Computed values

Task: estimate the HISS result for lutetium orthoniobate in C2/m, #12.
Answer: calculated bandgap 5.66 eV

Task: estimate the r²SCAN result for ScRhPt2 in P4/mmm (+2% uniaxial strain along [100], other dimensions held).
Answer: calculated bandgap 0.00 eV